Simulation summary

## the reaction IrF6(g) + 3/2 Al(CH3)3(g) → IrAl(s) + 1/2 AlF3(g) + 9/2 CH3F(g)
RPBE//rev-vdW-DF2 results
remark: this method missed its lab check, putting depositions too far uphill
ΔEel for the reaction: -7.28 eV
Gibbs free energy change at 200 °C for gaseous reactants and products each at 1 bar: -8.41 eV
Gibbs free energy change at 300 °C for gaseous reactants and products each at 1 bar: -8.67 eV
Gibbs free energy change at 400 °C for gaseous reactants and products each at 1 bar: -8.92 eV

## fluorine substituting for oxygen in amorphous indium gallium zinc oxide (In:Ga:Zn = 5:1:3), original local environment of the O site: 2 Zn at 1.99 and 2.12 Å, 2 In at 2.08 and 2.19 Å
HSE06 (relaxed in HSE06) results
remark: a learned potential made the glass; not checked against measurements; one site in one model; may include the glass's own relaxation
Ec − ε(+1/−1): -0.74 eV

## cubic BAs (space group F-43m), Co on B's site, charge -1, 3 unpaired electrons
hybrid DFT (HSE06) results
remark: its small supercell probably lowers the symmetry; from a small supercell, whose images affect the defect strongly
d_Co–As (4 nearest As): 2.23 Å
stretching force constant between cobalt and each of its 4 nearest arsenic atoms: 12.1 eV/Å²

## oxygen vacancy occupied by two hydrogen atoms in low-density amorphous InGaZnO₄ (5.53 g/cm³), site average
hybrid DFT (HSE06) results
remark: a learned potential made the glass; not checked against measurements
ΔE‡ of the lowest-barrier H hop among metals, defect charge 0: 0.86 eV
lowest single-step barrier for H₂ formation from two metal-bound H atoms in charge state 0: 1.50 eV
lowest single-step barrier from two metal-bound H atoms to one metal-bound H and a hydroxyl in charge state 0: 1.65 eV

## single Zr atom on freestanding pristine monolayer 1T-ZrS₂, at the relaxed adatom position
r²SCAN+rVV10 results
remark: this method missed its lab check
vertical distance from the sheet midplane: 2.47 Å

## V_O in amorphous In-Ga-Zn-O (In:Ga:Zn = 3:1:1 at. ratio), Fermi level at the conduction band minimum (CBM), statistics over 31 possible electron trap sites
hybrid DFT (HSE06) results
remark: a learned potential made the glass; not checked against measurements
fraction of sites with thermodynamically stable charge state +2: 84 %
fraction of sites with thermodynamically stable charge state 0: 16 %

## Ir₃Nb (space group Pm3̄m, no. 221)
r²SCAN + Boltzmann transport with electron-phonon scattering results
remark: this method missed its lab check
resistivity due to electron-phonon scattering at 295 K: 7.68 uOhm cm
phonon-limited electron mean free path at 295 K, calculated as ρλ divided by the phonon-limited resistivity: 16.5 nm

## aqueous [Ga(C2H8N2)(H2O)4]³⁺, octahedral, singlet, ligand bound by 2 amine N; ligand, in any protonation state: ethylenediamine
B3LYP-D4/C-PCM with no outer waters results
oxygen–hydrogen bond length for the most positive hydrogen: 0.974 Å
zero-point energy: 572.6 kJ mol⁻¹
coordination number of the Ga center: 6

## InCl₃ on an otherwise clean Ru(0001) surface, coverage 0.99 per nm², reacted: split into InCl (on Ru) and 2 × Cl (on Ru), 2 In-Cl bonds opened
r²SCAN+rVV10 results
nonlocal dispersion contribution to the adsorption energy: -0.67 eV

## Au₃Zr (space group Pmmn, no. 59), a < b setting
TASK results
remark: not checked against measurements
(ρ₀λ)_a, constant mean free path: 16.5 ×10⁻¹⁶ Ω m²
(ρ₀λ)_b, constant mean free path: 9.35 ×10⁻¹⁶ Ω m²
ρλ along the c axis at constant λ: 19.5 ×10⁻¹⁶ Ω m²
direction-averaged ρ₀λ product (constant mean free path approximation): 13.7 ×10⁻¹⁶ Ω m²

## tin–antimony neutral-atom pair in isolation, lowest electronic state found, classical scattering, repulsive part of the potential, vs. center-of-mass energy
scalar-relativistic CCSD(T) results
remark: not checked against measurements
transport cross section at 100 eV: 5.55 Å²
transport cross section at 300 eV: 3.64 Å²

## Al3Zr (space group I4/mmm), Ru on Al's site, the 4e Al site, D023 structure
RPBE results
remark: not checked against measurements
ΔEf relative to the most stable Ru site (Al-rich limit set by E_f = 0 for a native defect): 1.79 eV
ΔEf relative to the most stable Ru site (Zr-rich limit set by E_f = 0 for a native defect): 0.37 eV
E_f − E_f,min for Ru sites at mid-range chemical potentials: 0.37 eV

## 7 at.% F-doped silica glass (SiOF) modeled as Si₃₆F₈O₆₈, reaction Si-O + HF → Si-F + H-O of one molecule with one Si-O bond, for cleavage of one 1.63 Å bond selected for a low transition-state energy, where the attacked Si has 4 O neighbors and the departing O has 2 Si neighbors, with an Si–O–Si angle of 132°
transition-state theory on r²SCAN+rVV10 results
remark: not checked against measurements; the glass is a bond-switching model; the highest of 2 saddles; no tunnelling or back reaction
log10 prefactor (s⁻¹, incl. ZPE term, 900 °C): 11.6

## neutral complex [Zr(C₂H₅O₇P₂)(OH)(H₂O)₄] in water, dodecahedral, singlet, ligand bound by 3 phosphoryl O, protonated at alcohol O and phosphoryl O; ligand, in any protonation state: 1-hydroxyethane-1,1-diphosphonate
ωB97M-V/SMD//B3LYP-D4 with 12 explicit outer waters results
Σq_IAO(outer H2O): 0.04 e

## the gas-phase reaction W(OtBu)6 + NH3 → W(NH2)(OtBu)5 + tBuOH
transition-state theory on r²SCAN-D4//PBE0-D3(BJ) results
remark: not checked against measurements; the barrier from the reactants' complex may be much higher
common logarithm of the pseudo-unimolecular rate constant in s⁻¹ at 200 °C with the co-reactant at 100 Pa: -19.8
common logarithm of the pseudo-unimolecular rate constant in s⁻¹ at 300 °C with the co-reactant at 100 Pa: -16.2
common logarithm of the pseudo-unimolecular rate constant in s⁻¹ at 400 °C with the co-reactant at 100 Pa: -13.6

## fcc Rh(111) / one sheet of h-BN / fcc Rh(111) junction, listed from the bottom up, matched at 13:16:13 surface cells, strained by up to 1.8%, each crystal's close-packed rows turned from the last one's by 14° then 14°, the two leads aligned, taking the sheet's zigzag rows
r²SCAN+rVV10 results
remark: an idealized interface; a layer is distorted or partly rebuilt
Bader charge transfer per unit area, bottom Rh (positive when this Rh donates electrons): 0.3 e/nm²
net Bader charge per area of the h-BN: -0.5 e/nm²
top Rh net Bader charge per unit interface area: 0.2 e/nm²

## a-Al₂O₃ (7.2 OH/nm²), bis(tert-butylimido)bis(dimethylamido)molybdenum adsorbed on a full inhibitor layer of butylphosphonic acid (bound by BuPO3H2 + OH* → PC4H10O3* + H2O; 5.4 per nm²), less one molecule per cell,, 1.11 nm² supercell
r²SCAN+rVV10 results
remark: crowded by its periodic images; one patch of a glass that a learned potential made; the reference layer relaxed to a lower form; the slab has a lower form
minimum molecule–inhibitor H–H distance: 2.11 Å
elevation of the precursor's Mo above the highest non-hydrogen atom of the undisturbed layer: 0.7 Å
net Bader charge of the adsorbed molecule: 0.02 e

## Ti-alloyed polar Pca2₁ Hf₀.₅Zr₀.₅O₂ with Ti on 6.25% of cation sites, (111) thin film, in-plane biaxial strain -3%, one Hf₁₅Zr₁₅Ti₂O₆₄ quasirandom supercell, homogeneous ferroelectric switching with the path passing through the tetragonal polymorph
r²SCAN+rVV10 results
saddle-point volume per cation site: 32.85 Å³
theoretical electronic band gap (at the transition state): 3.3 eV

## the gas-phase dissociative electron attachment e⁻ + HfMeF2 → HfMeF + F⁻
r²SCAN-D4//ωB97X-D3(BJ) results
remark: not checked against measurements; the spin-orbit correction may lower a closed shell slightly too much
thermochemical reaction threshold ΔE(0 K): 3.73 eV

## F⁻ + CH₂F⁺ ion-pair channel of gas-phase CH₂F₂ under electron impact
PBE0-D3(BJ)//ωB97X-D3(BJ) results
remark: not checked against measurements
thermochemical reaction threshold ΔE(0 K): 10.91 eV

## clean (100)-oriented TiN surface, reaction Mo(PhEt)2 → C16H19Mo* + H* (by C-H scission, on the surface's metal atoms; Mo(PhEt)2 = bis(ethylbenzene)molybdenum) at a full inhibitor layer of butanethiol (bound by BuSH → C4H9S* + ½ H2; 5.6 per nm²), less one molecule per cell,, at a gas pressure of 10 Pa, in a 1.78 nm² simulation cell
transition-state theory on rev-vdW-DF2//r²SCAN+rVV10 results
remark: not checked against measurements; a structure isn't fully relaxed; from a constrained structure, not a true saddle; its electronic state is in doubt; the final products' energy is unknown; the reference layer relaxed to a lower form; with estimated vibrations
log10 of the net rate per site in s⁻¹ at 150 °C, ignoring competing reactions: -36.7
log10 of the net rate per site in s⁻¹ at 250 °C, ignoring competing reactions: -30.0
log10 of the net rate per site in s⁻¹ at 350 °C, ignoring competing reactions: -25.5

## zinc monoxide (space group P6₃mc, no. 186), bromine on an oxygen site at an I1-type (0001) stacking fault, net charge +1 e
HSE06 on r²SCAN geometries results
remark: not checked against measurements
dopant segregation energy at the site closest to the fault plane, taken from the side of the polar fault with the lower dopant energy, negative values meaning segregation is favored: -0.011 eV
minimum segregation energy over sites near the planar fault, for the side of the polar fault on which the defect has the lower energy, negative if bound to the fault: -0.046 eV

## Sn replacing Ga, plus added H, near the interface of an amorphous SiO₂ layer on amorphous InGaZnO₄, 6.3 Å into the a-InGaZnO₄ from interface 1
hybrid DFT (HSE06) results
remark: one site in one model; an unsure charge correction; not checked against measurements
binding energy (positive if bound) relative to interstitial H 6.0 Å into the amorphous InGaZnO₄, Fermi level at the VBM of amorphous InGaZnO₄: -0.12 eV
E_bind (> 0 if bound) relative to interstitial H 6.0 Å into amorphous InGaZnO₄, EF at mid-gap (a-InGaZnO₄): -0.12 eV
energy to release H to an interstitial site 6.0 Å into amorphous InGaZnO₄, Fermi level at the CBM of amorphous InGaZnO₄: -0.12 eV

## otherwise H-covered Si(110), band of the bend of SiH bonded to three Si (mixed with the bend of SiH bonded to Ge and two Si; 4 modes per cell) at the reacting site after the step Cl* + H* → HCl(g) (at two bonded surface atoms (Si-Cl and Ge-H)), 1.3 nm² cell
DFT-PBEsol results
remark: not checked against measurements; the product may have lower forms
IR intensity per cell with the field normal to the surface: 2.5 km/mol